DFT results

With PBEsol, we obtain for thiospinel tricobalt tetrasulfide (under biaxial strain of +2.25% in the (001) plane) a theoretical density of 5.190 g/cc, a mean nearest-neighbour (NN) spacing of 2.144 Å, a shortest Co nearest-neighbour distance of 2.112 Å, a longest Co bond length in the first coordination shell of 2.246 Å and a strain along the (001) plane normal of -2.439 %. As measured, unstrained Co3S4 (linnaeite, Fd-3m) has a density of 4.877 g/cm³ (298 K, X-ray cell volume).
Calculations on an atomically thin sheet of SnSb$_{2}$Te$_{4}$ with PET-MAD-S 1.6 (machine-learned potential) yield an average two-dimensional elastic modulus E$_{2D}$ of 52.10 N/m.